First-principles data

Ta7Hf9N24(0001) surface (R-3, rhombohedral) by RPBE => adsorption energy of whole O2 in RPBE -0.57 eV
Pt2K2Te (Fmmm, orthorhombic) by r2SCAN+rVV10 => formation energy -0.3 eV/atom
RuMo7Nb2B10 (P1, triclinic) by r2SCAN meta-GGA => formation energy -0.5 eV/atom
Sc7O3N4 (R3m, rhombohedral) by r2SCAN meta-GGA => bulk modulus 158 GPa
RuSn (P213) by r2SCANh => formation energy -0.1 eV/atom
Ga2CuDy2O7 (Pnnm, orthorhombic) by HSE06 hybrid DFT (remark: 4f levels left out) => computed band gap 3.3 eV
GaNbZrGe3(001) surface (C2, monoclinic) by r2SCAN meta-GGA => surface energy 1.6 J/m2
LuAlO3 (LuAP) (P63cm, hexagonal) by HSE06 hybrid DFT => computed least direct gap 5.60 eV, computed band gap with spin-orbit coupling 5.59 eV
TaCu16Y7O32 (P1, triclinic) by r2SCAN+U (remark: the magnetic order is undecided) => largest atomic moment 0.70 μB, magnetisation 0.04 T, lead of parallel spins over the best other order -5 meV per magnetic atom
SnZnCu2TeSe3 (Cm, monoclinic) by HSEsol => magnetic moment 0.0 μB/atom
YSi3(150) surface (Cmcm, orthorhombic) by r2SCAN+rVV10 => surface energy 1.1 J/m2
Al2Hg3Mg2Li2S9(10-1) surface (P1, triclinic) by r2SCAN+rVV10 => surface energy 0.7 J/m2
MgZr2MoN4 (I-4m2) by DFT (PBEsol) => magnetic moment 0.0 μB/atom
Zn2FeRuP4O14(110) surface (P-1, triclinic) by RPBE (remark: relaxed again to a c axis 7% longer than its try's) => adsorption energy of H by RPBE -0.32 eV
BiIn2P (I-42d, tetragonal) by r2SCAN+rVV10 => formation energy -0.2 eV/atom
GdAg14Cd6InSn6Te14Se14 (C2) by r2SCAN+rVV10 => volume 30 Å³/atom
pyrochlore samarium pyrogermanate(211) surface by r2SCAN meta-GGA => surface energy 1.7 J/m2
SrCuAs (P63/mmc) by r2SCAN meta-GGA => formation energy -0.9 eV/atom
W2ScTlO8 (P2/c, monoclinic) by r2SCAN meta-GGA => magnetic moment 0.0 μB/atom
NiHf(310) surface (Pnma, orthorhombic), nonmagnetic calculation by r2SCAN meta-GGA => surface energy 2.1 J/m2
Ti3CsO6 (Cmcm, orthorhombic) by r2SCAN meta-GGA => elongation of the equilibrium shape 1.01, flatness of the equilibrium shape 1.89, share of the equilibrium shape on its main form of face 49 %, mean surface energy of the equilibrium shape 0.48 J/m², formation energy of a 5 nm particle -3.022 eV per atom, sphericity of the equilibrium shape 0.82
AlMn9 (P4/nmm, tetragonal) by r2SCAN meta-GGA => bulk modulus 74 GPa
AlPd2Mg(110) surface (Fm-3m, cubic) by r2SCAN meta-GGA => work function 4.4 eV
AuErO2 (R-3m, rhombohedral) by HSE06 hybrid DFT (remark: 4f levels left out) => computed least direct gap 3.54 eV, computed band gap with spin-orbit coupling 3.32 eV